At the r2SCAN+U+rVV10 level, cubic TiSrCs₂Cl₆ (space group Fm3̄m, cubic) shows a magnetic moment per atom of 0.0 Bohr magnetons per atom.

According to DFT (r2SCAN), orthorhombic SnCuLaS₃ (space group Cmcm, orthorhombic) has a valence-band separation Ev1 − Ev2 of 0.04 eV.

According to r2SCAN+U+rVV10, monoclinic Co(NO₃)₂·2H₂O (space group P2₁/c, monoclinic) has a largest sphere-integrated spin magnetic moment of 2.62 μ_B, an average spin splitting in the highest 1 eV of occupied states of 0.013 eV, an average spin splitting within 1 eV above the conduction band minimum of 0.010 eV and a total energy of the lowest non-AM ordering minus that of the lowest AM ordering of -0.1 meV per magnetic atom.

At the r2SCAN with spin–orbit coupling level, C10H10Cl4N4Zn (space group C2/c) shows an energy separation of the spin-split valence bands of 0.00 meV, a valence-band spin-splitting coefficient α of 0.00 eV Å, a SOC-induced conduction-band spin splitting of 0.00 meV and a spin-splitting parameter α of the conduction band of 0.00 eV Å.